crystal  space group  system  functional  remark  average outward breathing displacement of the defect's nearest neighbours [Å]  largest atomic shift in the host crystal [Å]
rhombohedral Sr<sub>4</sub>HfO<sub>6</sub>  #167  neutral vacancy on the strontium sublattice (6-fold site), 44-atom supercell  r²SCAN  -  0.116  0.257
Sc2HfIr9  P4/mmm  neutral Ir-on-Sc antisite, 24-atom cell  r²SCAN  -  -0.047  0.075
hexagonal Zr<sub>3</sub>NbC<sub>2</sub>N<sub>2</sub>  #187  neutral vacancy on the zirconium sublattice (next to 3 C and 3 N), 32-atom supercell  r²SCAN  -  0.083  0.111
monoclinic Mg<sub>3</sub>Zn<sub>3</sub>S<sub>5</sub>Se  #8  neutral zinc-on-magnesium antisite defect (next to 4 S), 36-atom supercell  HSE06  -  -0.072  0.078
trigonal YPdAs  #157  neutral vacancy on the arsenic sublattice (next to 3 Pd and 6 Y), 27-atom supercell  r²SCAN  -  0.004  0.108
As2Te5  C2/m  neutral As vacancy, 35-atom cell  r2SCAN+D3(BJ)  -  -0.005  0.469
Ca2PdAu  P4/mmm  neutral Au vacancy, 32-atom cell  r²SCAN  -  0.004  0.022
cubic ZrCoCu<sub>4</sub>  #216  neutral zirconium-on-cobalt antisite defect, 24-atom supercell  r²SCAN  -  0.036  0.137
trigonal MgBe<sub>2</sub>N<sub>2</sub>  #164  neutral vacancy on the nitrogen sublattice, 45-atom supercell  r²SCAN  -  0.044  0.063
rhombohedral La<sub>2</sub>PTe  #166  neutral vacancy on the tellurium sublattice, 28-atom supercell  r²SCAN  -  -0.004  0.039
CdSn5Se6  C2/m  neutral Se vacancy (site 1 of 2), 36-atom cell  r²SCAN  -  -0.252  1.374
TiMo2NbSe8  Pmm2  neutral Se vacancy (next to 2 Mo and 1 Ti), 24-atom cell  r2SCAN+rVV10  -  0.213  0.562
monoclinic InGa<sub>3</sub>As<sub>4</sub>  #6  neutral vacancy on the arsenic sublattice (site 3 of 4), 32-atom supercell  r²SCAN  -  -0.188  0.936
rhombohedral RuCo<sub>3</sub>Ge<sub>3</sub>Si  #146  neutral silicon-on-ruthenium antisite defect, 32-atom supercell  r²SCAN  -  -0.046  0.322
triclinic Li<sub>3</sub>IrO<sub>4</sub>  #2  neutral vacancy on the lithium sublattice (site 2 of 2), 32-atom supercell  r²SCAN  -  0.070  0.121
tetragonal Sc<sub>3</sub>RuAg<sub>2</sub>  #123  neutral vacancy on the ruthenium sublattice, 24-atom supercell  r²SCAN  -  0.021  0.049
trigonal Cd<sub>6</sub>S<sub>5</sub>Se  #157  neutral vacancy on the cadmium sublattice (site 2 of 3), 36-atom supercell  r²SCAN  -  -0.073  0.138
orthorhombic Sr<sub>2</sub>Pt<sub>4</sub>Ga<sub>3</sub>As  #21  neutral vacancy on the gallium sublattice (4-fold site), 30-atom supercell  r²SCAN  -  0.054  0.097
rhombohedral Mg<sub>5</sub>Al<sub>9</sub>  #166  neutral vacancy on the aluminum sublattice (site 3 of 3), 56-atom supercell  r²SCAN  doubtful: the cell, or its vacuum, may be too small for this result  -0.032  0.468
tetragonal Cd<sub>2</sub>SSe  #122  neutral selenium-on-sulfur antisite defect, 40-atom supercell  HSE06  -  0.087  0.087
rhombohedral ScZn<sub>3</sub>GaO<sub>6</sub>  #160  neutral gallium-on-zinc antisite defect (site 3 of 3), 33-atom supercell  r²SCAN  -  -0.096  0.109
La2Rh4Ge3Si  P-4m2  neutral Ge vacancy (5-fold site), 30-atom cell  r²SCAN  -  0.074  0.423
rhombohedral Sc<sub>4</sub>Rh<sub>2</sub>PdZn  #166  neutral vacancy on the zinc sublattice, 32-atom supercell  r²SCAN  -  -0.071  0.076
tetragonal CaLa<sub>2</sub>In<sub>9</sub>  #123  neutral vacancy on the indium sublattice (site 1 of 4), 24-atom supercell  r²SCAN  -  -0.029  0.251
monoclinic Co<sub>4</sub>B<sub>3</sub>  #15  neutral vacancy on the boron sublattice (10-fold site), 42-atom supercell  r²SCAN  -  0.009  0.074
monoclinic Mg<sub>2</sub>TeO<sub>5</sub>  #15  neutral magnesium-on-tellurium antisite defect, 48-atom supercell  HSE06  -  0.141  0.199
rhombohedral Zn<sub>7</sub>S<sub>5</sub>SeTe  #160  neutral vacancy on the zinc sublattice (site 2 of 7), 42-atom supercell  r²SCAN  -  -0.069  0.343
orthorhombic VCr<sub>5</sub>  #65  neutral vacancy on the chromium sublattice (next to 8 Cr), 24-atom supercell  r²SCAN  -  -0.024  0.033
cubic WMn<sub>2</sub>Ga  #225  neutral vacancy on the gallium sublattice, 32-atom supercell  PBEsol  -  -0.101  0.101
rhombohedral Li<sub>3</sub>CuCl<sub>4</sub>  #160  neutral vacancy on the lithium sublattice (site 3 of 3), 32-atom supercell  r²SCAN  -  0.031  0.119
rhombohedral Cd<sub>3</sub>Sn<sub>3</sub>WO<sub>12</sub>  #146  neutral cadmium-on-tin antisite defect, 38-atom supercell  r²SCAN  -  0.166  0.373
tetragonal La<sub>14</sub>InSn  #123  neutral vacancy on the lanthanum sublattice (site 1 of 5), 32-atom supercell  r²SCAN  -  -0.012  0.194